Simulation summary

[DFT-r2SCAN] B-Nb₂O₅ (C2/c): magnetic moment per atom = 0.0 Bohr magnetons per atom